Computed values

TaRhGe [No. 62] was studied in DFT-r2SCAN, where its bulk modulus equals 237 GPa.

Within r²SCAN+rVV10, Cr2O4(IO3) [P1] is found to have an exfoliation energy of 39.8 meV/Å².

Within r²SCAN+rVV10, lithium metavanadate [No. 64] is found to have a bulk modulus of 57 GPa.

Within DFT-r2SCAN, SrMgVN3 [No. 9] is found to have a net magnetic moment of 0.00 μB/atom.

Within r²SCAN+rVV10, Se2S10 [No. 58] (remark: the crystal is unstable) is found to have an energy given off on taking up O2 of 3.23 eV per molecule.

LiBeP [No. 216] was studied in DFT-HSE06, where its formation energy equals -0.58 eV/atom.

TlCa2I5 [No. 9] was studied in DFT-PBE, where its formation energy equals -1.36 eV/atom.

Co2AlB2 [No. 65] was studied in DFT-r2SCAN, where its net magnetic moment equals 0.00 μB/atom.

Within DFT-r2SCAN, Gd6Tl2BN [No. 225] is found to have a density of 9.20 g/cm³, an energy above competing phases of 60 meV/atom, a cohesive energy of 4.57 eV/atom and a states at Fermi level of 0.12 per eV per atom.

Within r²SCAN+rVV10, Ba2Sn [Pnma] is found to have a formation energy of -0.79 eV/atom.

Tl2Cu6Zn2Te9 [No. 71] was studied in DFT-r2SCAN, where its volume equals 26.4 Å³/atom.

Al2VO4 [No. 74] was studied in DFT-HSE06, where its calculated least direct gap equals 2.80 eV and its density equals 4.20 g/cm³.

CsRu(PO4)2 [No. 147] was studied in DFT-r2SCAN, where its largest atomic moment equals 1.49 μB, its magnetisation equals 0.00 T and its lead of parallel spins over the best other order equals -33 meV per magnetic atom.

Within DFT-PBE, CrRe2O6 [No. 136] is found to have a largest atomic moment of 1.97 μB, a magnetisation of 0.00 T, a size of the spin polarisation at Fermi level of 0.0 % and a lead of parallel spins over the best other order of -32 meV per magnetic atom.

CuNb2Se4 [No. 58] was studied in r²SCAN+rVV10, where its formation energy equals -0.85 eV/atom.

Within r²SCAN0, AlAsO4 [I-4] is found to have a formation energy of -2.22 eV/atom. Experiment gives AlAsO4 (P3121) a formation enthalpy of -1431.1 kJ/mol (298.15 K).